Computed values

compound  symmetry  case  theory  calculated occupied-unoccupied gap [eV]
Ca$_3$Mg$_2$Cu$_2$P$_4$  P$\bar{3}$m1, trigonal  neutral copper antisite on the phosphorus site (7-fold site), 33 atoms per supercell  PBEsol  0.000